{"formula": "β-Si3N4(0001) slab with 6.0 F atoms and 6.0 NH groups per nm²", "case": "recoil ejection of SiF from the surface, kick 50° from the outward normal at a random open azimuth to the group SiF as a whole, which has 3 Si-N bonds to the surface and whose Si lies 1.28 Å below the highest atom, 1.50 nm² cell at 0 K, one trajectory after a recoil of 27.73 eV", "xc": "r2SCAN molecular dynamics", "magnetic moment summed over the atomic spheres of the SiF at 89.52 fs [μB]": 0.29}